ordered GeSe₀.₂₅S₀.₇₅ (No. 2), point defect Si_Se, an ordered alloy, in the growth that favours it most, with chemical potentials relative to the elements of -1.06 eV for Si and -0.48 eV for Se | r2SCAN+rVV10 with HSE06 band edges (remark: not checked against measurements) | formation energy at the VBM for charge state +4: 2.56 eV | formation energy at the VBM for charge state +3: 2.92 eV | formation energy at the VBM for charge state +2: 2.68 eV | formation energy at the VBM for charge state +1: 2.87 eV | formation energy at the VBM for charge state 0: 3.19 eV | formation energy at the VBM for charge state -2: 4.43 eV
*CH₃CH₂I → *CH₃CHI + *H on Ru(0001) predosed with iodine to 4.9 atoms nm⁻², 1.02 nm² cell | RPBE//rev-vdW-DF2 (remark: the reactant is unbound in this method, so this means little) | intrinsic activation energy of the surface step, from the adsorbed reactant: 1.56 eV
diamond cubic Si (No. 227), Pt_Si–Bi_Si pair, charge 0, spin 1/2, about Cs symmetry, nucleus: Si with 3 Si at 2.34 Å and 1 Bi at 2.62 Å, 4.34 Å from the atom with the most spin, mean of 2 alike | DD-PBE0 on HSE06 geometries (remark: the ground state is unsure) | N↑ − N↓ in the atom's Voronoi cell: 0.041 electrons
ordered Ga₀.₅Al₀.₅Sb (No. 115), point defect Wᵢ, an ordered alloy, in the growth that favours it most, with chemical potentials relative to the elements of 0 eV for W | r2SCAN+rVV10 with HSE06 band edges (remark: a lower state may be missing; the defect may not keep this charge in a larger cell; not checked against measurements) | formation energy at the VBM for charge state +3: 3.85 eV | formation energy at the VBM for charge state -1: 5.92 eV
polar orthorhombic (Pca21) HfO₂ with Ce on 12.5% of the cation sites, (111) film at +2% biaxial strain, one quasi-random Hf28Ce4O64 cell, uniform polarization reversal with oxygen crossing the cation planes, through Pbcm | GGA-PBEsol (remark: not checked against measurements) | ferroelectric switching barrier: 172.0 meV per formula unit | reaction energy of polarization switching, E_final − E_initial, without dopant rearrangement: -6.7 meV per formula unit | Ps along c (ΔP/2): 74.7 μC cm⁻²
amorphous In-Zn oxide (In:Zn = 1:5), O atom (bonded to 1 In and 3 Zn; 2.99 Å from the defect) at an O vacancy (charge 0; the missing O was bonded to 1 In and 3 Zn; nearest metals Zn at 1.3 Å, Zn at 1.5 Å, Zn at 2.1 Å, In at 2.6 Å and In at 3.4 Å) | HSE06 on r2SCAN geometries (remark: such values missed their lab check; a learned potential made the glass; includes a lasting rearrangement of the glass) | ¹⁷O NMR quadrupolar coupling parameter C_Q: 2.31 MHz
In-Ga-Zn oxide (amorphous, 4:2:3 metal atomic ratio), metal with a share of the trapped electrons at an O vacancy holding one H (charge -1; with two electrons trapped on metals) | r²SCAN (remark: such values missed their lab check, which had only other elements; a learned potential made the glass; most sites may ionize in a larger cell; some sites include a lasting rearrangement of the glass; most sites are probably less stable than at charge +1) | unsigned ¹¹⁵In QCC (C_Q), avg. of the 10 sites with In–O CN of 4: 232 MHz | unsigned ¹¹⁵In QCC (C_Q), avg. of the 5 sites with In–O CN of 5: 210 MHz
α-Al₂O₃(0001) hydroxylated to 15.3 bridging OH/nm², reaction OH* + N2H4 → NHNH2* + H2O (surface group's replacement), 1.37 nm² cell | r2SCAN+rVV10 (remark: not checked against measurements; the product isn't quite the equation's) | energy of reaction ΔEr (reactants and products both separated): 2.99 eV | ΔE (separated reactants → adsorbed products, before desorption): 2.09 eV | volatile by-product desorption energy: 0.90 eV
wet-etch step in which aqueous HCl breaks the Sn-O bond of Sn(OH)₃-OGa(OH)₂(H₂O) (cluster model of an IGZO- or ITO-type oxide of In, Ga, Zn or Sn), 3 further explicit waters, etchant at 1 mol/L, its parts already together, a path on which the metal first binds the new group | ωB97M-V/SMD//B3LYP-D4 (remark: this method missed its lab check; includes the metal's uptake of water; the metal may hold too few waters; forms with a further bridge, which can be much lower, were left out) | first transition-state free energy referenced to the reactants at infinite separation (tin–chlorine bond formation, 25 °C): -59.6 kJ/mol | ΔG(separated reactants → intermediate) at 25 °C, with the bond still intact and a new ligand other than water on the metal: -118.4 kJ/mol | Gibbs free energy of TS2 (Sn–O bond cleavage) relative to the separated reactants at 25 °C: -65.3 kJ/mol | relative free energy of the product complex (PC) at 25 °C, with the sum of the isolated reactants set to zero: -94.2 kJ/mol
bond-breaking step that turns adsorbed SiH₂I into adsorbed SiH₂ plus iodine adatom on Co/Si-terminated CoSi₂(110) | r2SCAN+rVV10//rev-vdW-DF2 (remark: not checked against measurements) | ΔrE for separately adsorbed species: -0.53 eV
O-deficient site (V_O) with 2 H added, close to the a-SiO₂/a-InGaZnO₄ interface, 3.1 Å into the amorphous InGaZnO4 from interface 2 | r²SCAN (remark: one site in one model; a lower structure may be missing; not checked against measurements) | energy required to remove 2 H as free atoms, with the charge staying at +2: 5.86 eV
Al6Re (Cmcm), off-center Cl on Re's site | r²SCAN (remark: not checked against measurements; a lower pair with a displaced host atom isn't counted; may depend on the cell's size) | relative formation energy of Cl (most stable site = 0) under extreme Al-rich conditions, at which a native defect forms at no energy cost: 0.00 eV | relative formation energy of Cl (most stable site = 0) under extreme Re-rich conditions, at which a native defect forms at no energy cost: 2.02 eV | ΔEf relative to the most stable Cl site (midpoint chemical potentials): 0.68 eV
rutile GeO₂ (No. 136), Si_Ge–Ga_Ge pair, charge +1, spin 1, about Cs symmetry, nucleus: O with 3 Ge at 1.89 to 1.90 Å, 2.64 Å from the atom with the most spin, mean of 2 alike | DD-PBE0 on HSE06 geometries | ¹⁷O A_iso: -2.01 MHz | ¹⁷O anisotropic HFCC A_aniso (A∥ = A_iso + 2A_aniso): -2.75 MHz | eQV_zz/h at the ¹⁷O nucleus: 7.75 MHz | N↑ − N↓ in the atom's Voronoi cell: 0.028 electrons
BN (F-43m), Co on B's site, net spin 1 μB at charge +1 and 2 μB at charge 0 | r2SCAN + one-dimensional multiphonon theory with HSE06 coupling (remark: the carrier changes its orbital on the way; from an extrapolated curve; such values missed their lab check badly, and real capture can be far faster) | direct NMP hole capture cross section, 300 K, charge state 0: 1.6e-16 cm²
In-Ga-Zn oxide (amorphous, 1:1:4 metal atomic ratio), Zn atom (bonded to 4 O; 2.61 Å from the defect) at an O vacancy (charge +2; the missing O was bonded to 1 In and 2 Zn; nearest metals Zn at 1.9 Å, Zn at 2.2 Å, Zn at 2.6 Å, In at 3.0 Å and In at 3.4 Å) | r²SCAN (remark: not checked against measurements; a learned potential made the glass; without the cell's charged background, about 0.2 eV higher per unit of positive charge; with the core hole its sign may differ) | initial-state Zn 1s core-level shift (CLS) from the mean Zn binding energy in the defect-free film: -0.21 eV | initial-state Zn 1s core-level binding energy shift relative to the same atom in the defect-free structure: -0.24 eV
Mo(C₆H₆)₂* → Mo(C₆H₆)* + C₆H₆* on Mo(321) | RPBE//rev-vdW-DF2 (remark: this method puts whole depositions too far uphill; an adsorbate's ring lies on the surface, and has nearly left its metal) | ΔrE for separately adsorbed species: -0.66 eV
amorphous-phase SiO₂, θ(F) = 4.1 nm⁻², ligand transfer F* + Ga(NMe2)3 → NMe2* + GaF(NMe2)2, which hands NMe2 to a top Si atom (originally bonded to 3 O and 1 F), 1.45 nm² cell | rev-vdW-DF2//r2SCAN+rVV10 (remark: r2SCAN+rVV10 missed its lab check on barriers; a lower path may exist; one patch of a glass that a learned potential made; the saddle may be that of another motion; the surface is metastable, as it has a lower form) | activation energy from the adsorbed state: 0.53 eV | ETS relative to the separated reactants: -0.11 eV | reverse barrier (from the adsorbed state): 0.88 eV
the aqueous cleavage of the Zn-Te bond of Zn(OH)(H2O)2-TeH (a cluster model of ZnTe) by HF, 3 further explicit waters, etchant at 1 mol/L, a path on which the metal first binds the new group | ωB97M-V/C-PCM//B3LYP-D4 (remark: this method missed its lab check; includes the metal's uptake of water; the metal may hold too few waters) | ΔG(separated reactants → reactant complex) at 25 °C: -38.7 kJ/mol | first transition-state free energy referenced to the reactants at infinite separation (zinc–fluorine bond formation, 25 °C): -19.3 kJ/mol | ΔG(separated reactants → intermediate) at 25 °C, with the bond still intact and a new ligand other than water on the metal: -45.1 kJ/mol | relative free energy of the product complex (PC) at 25 °C, with the sum of the isolated reactants set to zero: -9.0 kJ/mol
reaction Rh(MeCp)(chd)* → Rh(chd)* + (MeCp)* on Rh(211) precovered with 11.2 H per nm², 1.78 nm² cell, chd: 1,3-cyclohexadiene | harmonic transition-state theory on RPBE//rev-vdW-DF2 (remark: may be too fast, as any rise to the separated fragments isn't counted) | log10(reaction probability per collision from the gas) at 300 °C, site blocking by the layer ignored: -14.4
amorphous Ga-Zn oxide (Ga:Zn = 1:1), O atom (bonded to 2 Ga and 1 Zn at 1.83 to 2.00 Å), defect-free, quenched sample 5 | r²SCAN (remark: such values missed their lab check; a learned potential made the glass) | ¹⁷O NMR quadrupolar coupling parameter C_Q: 5.46 MHz | asymmetry parameter of the nuclear quadrupole interaction: 0.51
fluorine-terminated bixbyite-type Y₂O₃(111) with a F surface density of 3.1 nm⁻², reaction Y* + F* + SiI4(g) → YI* + SiFI3(g) at a top Y atom (originally bonded to 3 O and 3 F), 1.94 nm² cell | HSE06-D3(BJ)//r2SCAN+rVV10 (remark: not checked against measurements; a state may be metastable) | ligand uptake energy (negative = exothermic): -0.62 eV
Σ99 (771)[1-10] symmetric tilt grain boundary in rock-salt MgO | r²SCAN (remark: not checked against measurements; a lower structure may exist; the work of separation may be too high; may not be converged; may depend on the cell's size) | work of separation (W_sep): 2.26 J m-2
P42/mnm SnO₂ with [Te_Sn] = 1.1×10²¹ cm⁻³ (4.17% of Sn sites), periodic array of neutral dopants, at the undoped r2SCAN lattice, no spin-orbit coupling | HSE06 on r2SCAN geometries (remark: not checked against measurements) | computed band gap Eg of the undoped host: 2.828 eV | computed occupied–unoccupied gap of the doped cell on the sampled k-grid: 1.591 eV
amorphous Ga2O3, Ga atom (bonded to 5 O; 3.07 Å from the defect) at interstitial H (charge +1; as a hydroxyl; nearest metals Ga at 2.5 Å, Ga at 2.5 Å, Ga at 2.7 Å, Ga at 2.9 Å and Ga at 3.1 Å) | r²SCAN (remark: not checked against measurements; a learned potential made the glass; without the cell's charged background, about 0.2 eV higher per unit of positive charge; with the core hole its sign may differ) | initial-state Ga 1s core-level shift (CLS) from the mean Ga binding energy in the defect-free film: -0.24 eV | initial-state Ga 1s core-level binding energy shift relative to the same atom in the defect-free structure: -0.02 eV
an O vacancy with added N near the interface of amorphous HfO2 on amorphous In3GaZn2O8, 2.9 Å into the amorphous In3GaZn2O8 from interface 1 | HISS (remark: one site in one model; the passivant doesn't stay bonded at the defect; includes a wider rearrangement of the stack; its depth differs with its charge; the same calculation in HSE06 missed its lab check) | (+5/+4) charge transition level above the VBM of amorphous In₃GaZn₂O₈: 1.43 eV
monoclinic HfO₂, Si_Hf–Ca_Hf pair, charge -2 | r²SCAN | net Bader charge of one oxygen atom located 3.0 Å from the center of the defect, for the higher-valued of 2 kinds of site there: -1.35 e | Bader partial charge q on one oxygen atom lying 3.1 Å from the defect center: -1.30 e | Bader partial charge q on one oxygen atom lying 3.4 Å from the defect center: -1.35 e | Bader partial charge q on one oxygen atom lying 3.7 Å from the defect center: -1.30 e | Bader partial charge q on one hafnium atom lying 3.8 Å from the defect center: 2.61 e | average partial charge from Bader analysis of 2 oxygen atoms 3.8 Å away from the defect center: -1.33 e
hydroxylated wurtzite ZnO(0001) (5.6 bridging OH/nm²), surface O atom (bonded to 2 H and Zn; donating 2 H bonds to O; 0.6 Å above the adsorbate-free surface's top heavy atom) beside intact adsorbed hexafluoroacetylacetone (enol), coverage 0.92 per nm² | r2SCAN on r2SCAN+rVV10 geometries (remark: the slab has an unscreened polarization field; a bond of the surface opens) | Bader atomic charge q(O) in the electronic ground state: -1.35 e | Bader charge of O with the core hole (hole charge included): -0.87 e
cleavage by aqueous H₃PO₄ of the Sn–N bond in a SnF₃-NHSn(OH)₃ cluster modeling the oxidized surface of tin nitride, 3 further explicit waters, etchant at 1 mol/L, a path on which the metal first binds the new group | PBE0-D3(BJ)/SMD//B3LYP-D4 (remark: this method missed its lab check; includes the metal's uptake of water; the metal may hold too few waters; forms with a further bridge, which can be much lower, were left out) | ΔG(separated reactants → reactant complex) at 25 °C: -161.5 kJ/mol | first transition-state free energy referenced to the reactants at infinite separation (tin–oxygen bond formation, 25 °C): -132.6 kJ/mol | ΔG(separated reactants → intermediate) at 25 °C, with the bond still intact and a new ligand other than water on the metal: -176.9 kJ/mol | Gibbs free energy of TS2 (Sn–N bond cleavage) relative to the separated reactants at 25 °C: -77.6 kJ/mol | relative free energy of the product complex (PC) at 25 °C, with the sum of the isolated reactants set to zero: -190.0 kJ/mol
amorphous In-Ga oxide (In:Ga = 1:5), O atom (of a hydroxyl; neighbours Ga at 1.83 Å (which has 4 O), Ga at 2.07 Å (5 O); H at 0.983 Å; 0.98 Å from the defect) at interstitial H (charge +1; as a hydroxyl; nearest metals Ga at 2.3 Å, Ga at 2.6 Å, Ga at 2.6 Å, Ga at 2.7 Å and Ga at 2.9 Å) | r2SCAN with a full core hole (remark: such values missed their lab check; a learned potential made the glass) | E_onset(with defect) − E_onset(without defect) for the same atom's O K-edge absorption: 1.91 eV | O K-edge NEXAFS centroid shift referenced to the same atom without the defect: 0.75 eV
In-Ga-Zn oxide (amorphous, 10:1:1 metal atomic ratio), In atom (bonded to 5 O and 1 H; to 6 O without the defect; 2.10 Å from the defect) at an O vacancy holding two H (charge +2; as one H on metal and a hydroxyl; the missing O was bonded to 3 In and 1 Ga; nearest metals Ga at 1.8 Å, In at 2.2 Å, In at 2.5 Å, In at 2.8 Å and In at 3.6 Å) | HSE06 on r2SCAN geometries (remark: such values missed their lab check, which had only other elements; a learned potential made the glass; includes a lasting rearrangement of the glass) | C_Q(¹¹⁵In): -165 MHz
Ni(iPr-amd)2 adsorbed on Al/Ni-terminated NiAl(110) precovered with 1.8 CH3CH(CH2)CH3 per nm², 1.64 nm² cell, iPr-amd: N,N'-diisopropylacetamidinate | RPBE//rev-vdW-DF2 (remark: the same calculation in rev-vdW-DF2 missed its lab check on clean surfaces) | energy of adsorption (negative = exothermic): 2.46 eV | shift in adsorption energy vs. the clean surface (positive if weaker): 1.47 eV
the product complex of the gas-phase ligand exchange MoO2(CH3)Br + Al(CH3)3 → MoO2(CH3)2 + Al(CH3)2Br, singlet | PW6B95-D3(BJ)//ωB97X-D3(BJ) (remark: not checked against measurements) | H − H(separated reactants) at 298 K: -155.2 kJ/mol